Simulation summary

bare β-Ga2O3(010), reaction Ga(OCH3)3* + 3 H* (on O) → Ga vacancy holding 3 H + Ga(OCH3)3(g) at a top Ga atom (originally bonded to 3 O), 1.37 nm² cell
functional: HSE06-D3(BJ)//r2SCAN+rVV10
remark: not checked against measurements; the surface is metastable, as it has a lower form
desorption energy of the etch product: 4.94 eV

fluorinated alpha-Al2O3(0001), 10.2 F/nm², reaction Al(CH3)2* + F* → Al vacancy + AlF(CH3)2(g) at a top Al atom (originally bonded to 3 F and 3 O), surface: rebuilt, cell area: 1.37 nm²
functional: RPBE//r2SCAN+rVV10
remark: not checked against measurements; a state may be metastable; the starting site has a lower form; the surface has many rebuilt forms, and lower ones may exist
desorption energy of the etch product: 1.44 eV

Cl-terminated (-111) surface of monoclinic HfO2 with 9.2 Cl atoms per nm², reaction Hf(NMe2)2* + 2 Cl* → Hf vacancy + HfCl2(NMe2)2(g) at a top Hf atom (originally bonded to 4 O and 3 Cl), 1.31 nm² slab cell
functional: RPBE//r2SCAN+rVV10
remark: not checked against measurements; includes the strain of a crowded layer; may include a rearrangement of the surface
desorption energy of the etch product: -0.82 eV

GaF3(01-12) at its fivefold site, reaction Ga(HCOO)* + 2 F* → Ga vacancy + GaF2(HCOO)(g) at a top Ga atom (originally bonded to 5 F), 2.01 nm² cell
functional: r2SCAN+rVV10
remark: not checked against measurements
desorption energy of the etch product: 5.43 eV

(0001) surface of LaF3, reaction LaH2* + F* → La vacancy + LaH2F(g) at a top La atom (originally bonded to 9 F), 1.33 nm² slab cell
functional: RPBE//r2SCAN+rVV10
remark: not checked against measurements
desorption energy of the etch product: 3.90 eV

(100) surface of β-ZrF4, reaction Zr(dmae)* + 3 F* → Zr vacancy + ZrF3(dmae)(g) (dmae = 2-dimethylaminoethoxide) at a top Zr atom (originally bonded to 6 F), 1.54 nm² slab cell
functional: rev-vdW-DF2//r2SCAN+rVV10
remark: not checked against measurements
desorption energy of the etch product: 3.31 eV

(10-14) surface of CoCl2, reaction Co(NMe3)* + 2 Cl* → Co vacancy + CoCl2(NMe3)(g) at a top Co atom (originally bonded to 5 Cl), 1.49 nm² slab cell
functional: ωB97M-V//r2SCAN+rVV10
remark: not checked against measurements
desorption energy of the etch product: 3.00 eV

fluorinated wurtzite ZnO (10-10) surface with an F coverage of 11.9 nm⁻², reaction Zn(OH)* + F* → Zn vacancy + ZnF(OH)(g) at a top Zn atom (originally bonded to 4 F and 1 O), 1.34 nm² slab cell
functional: rev-vdW-DF2//r2SCAN+rVV10
remark: not checked against measurements; the surface is metastable, as it has a lower form
desorption energy of the etch product: 2.51 eV

alpha-AlF3(11-20), reaction Al(NH3)* + 3 F* → Al vacancy + AlF3(NH3)(g) at a top Al atom (originally bonded to 5 F), 1.39 nm² slab cell
functional: ωB97M-V//r2SCAN+rVV10
remark: not checked against measurements
desorption energy of the etch product: 4.42 eV

(100) surface of HfF4, reaction HfH4* → Hf vacancy + HfH4(g) at a top Hf atom (originally bonded to 6 F), 1.52 nm² slab cell
functional: ωB97M-V//r2SCAN+rVV10
remark: not checked against measurements
desorption energy of the etch product: 4.13 eV

(10-14) surface of MgCl2, reaction Mg(acac)* + Cl* → Mg vacancy + MgCl(acac)(g) at a top Mg atom (originally bonded to 5 Cl), 1.56 nm² slab cell
functional: HSE06-D3(BJ)//r2SCAN+rVV10
remark: not checked against measurements
desorption energy of the etch product: 2.90 eV

(110) surface of MgF2, reaction Mg(OCH3)* + F* → Mg vacancy + MgF(OCH3)(g) at a top Mg atom (originally bonded to 5 F), 1.58 nm² slab cell
functional: HSE06-D3(BJ)//r2SCAN+rVV10
remark: not checked against measurements
desorption energy of the etch product: 5.99 eV

(001) surface of SnF4, reaction Sn(NMe2)2* + 2 F* → Sn vacancy + SnF2(NMe2)2(g) at a top Sn atom (originally bonded to 6 F), 1.65 nm² slab cell
functional: HSE06-D3(BJ)//r2SCAN+rVV10
remark: not checked against measurements; a state may be metastable
desorption energy of the etch product: 4.30 eV

(100)-oriented δ-ZnCl2 surface, reaction Zn(N2H4)* + 2 Cl* → Zn vacancy + ZnCl2(N2H4)(g) at a top Zn atom (originally bonded to 4 Cl), 1.82 nm² slab cell
functional: r2SCAN+rVV10
remark: not checked against measurements
desorption energy of the etch product: 2.42 eV

LiF(100), reaction LiBr* → Li vacancy + LiBr(g) at a top Li atom (originally bonded to 5 F), 1.18 nm² cell
functional: r2SCAN+rVV10
remark: not checked against measurements
desorption energy of the etch product: 3.33 eV

(110) surface of CuCl, reaction Cu(CNCH3)2* + Cl* → Cu vacancy + CuCl(CNCH3)2(g) at a top Cu atom (originally bonded to 3 Cl), 1.60 nm² slab cell
functional: r2SCAN+rVV10
remark: not checked against measurements; the whole slab distorted, so it may not be the real surface
desorption energy of the etch product: 2.60 eV